{"formula": "Pd₅NiGe₄", "sg": "Pm, monoclinic", "case": "uniaxial [100] strain of -0.75%", "xc": "r2SCAN", "longest distance from Pd to its first shell of neighbours [Å]": 3.263, "mean transverse strain [%]": 0.381}